| Formula | Case | Theory | Remark | Adsorption energy for molecular (undissociated) adsorption, negative if favourable [eV] |
|---|---|---|---|---|
| methylated a-SiO$_{2}$ slab modeling SiOCH, bearing 2.8 Si-CH$_{3}$ groups and 1.4 OH groups per nm² | (benzene)(1,3-cyclohexadiene)ruthenium adsorbed on a full inhibitor layer of acetic acid (bound by AcOH + OH* → C2H3O2* + H2O; 0.7 per nm²), supercell area of 1.45 nm² | ωB97M-V//r2SCAN+rVV10 | not checked against measurements; one patch of a glass that a learned potential made; the slab may have a lower form | -0.68 |